DFT results

Calculations on free-standing 2H-WSe<sub>2</sub> monolayer with Rh at the W site with r2SCAN+rVV10 yield a favoured charge state q for E<sub>F</sub> in the middle of the gap of 0.00 e.
Calculations on Si_P in free-standing monolayer phosphorene with HSE06 yield a favoured charge state q for E<sub>F</sub> in the middle of the gap of 0.00 e, a maximum stable charge state of 0.00 e and a most negative stable charge state of -1 e.
Calculations on an adatom of S on free-standing monolayer MoS2 (2H) under 2% biaxial compression with rev-vdW-DF2 yield a favoured charge state q for E<sub>F</sub> in the middle of the gap of 0.00 e.
Calculations on Br on Se's site in free-standing monolayer InSe with HSE06 yield a favoured charge state q for E<sub>F</sub> in the middle of the gap of 1 e, a maximum stable charge state of 1 e and a most negative stable charge state of -1 e.
With rev-vdW-DF2, we obtain for K adatom on free-standing monolayer GaS a favoured charge state q for E<sub>F</sub> in the middle of the gap of 1 e.
With rev-vdW-DF2, we obtain for Rh_Pd in free-standing monolayer penta-PdSe<sub>2</sub> a favoured charge state q for E<sub>F</sub> in the middle of the gap of 0.00 e.
With rev-vdW-DF2, we obtain for Pd_S defect in a free-standing 1T-SnS<sub>2</sub> monolayer (remark: a further charge may be stable) a favoured charge state q for E<sub>F</sub> in the middle of the gap of 0.00 e.
Calculations on interstitial Ni inside the layer in free-standing monolayer 1T-PtSe2 with r2SCAN+rVV10 yield a favoured charge state q for E<sub>F</sub> in the middle of the gap of 0.00 e.